Within r²SCAN+rVV10//rev-vdW-DF2, the cleavage of Si(CH₃)(OC(CH₃)(CHC(CH₃)(O))) adsorbed on Cu(111) into surface-bound SiOC(CH₃)(CHC(CH₃)(O)) and CH₃ fragments (remark: not checked against measurements) is found to have a ΔE_rxn (species adsorbed separately) of 1.03 eV.
the elementary step *CH₃C → *CH₂C + *H on tetragonal-phase MoSi₂(110) with mixed Mo/Si termination was studied in rev-vdW-DF2 (remark: not checked against measurements), where its ΔE_rxn (species adsorbed separately) equals 0.33 eV.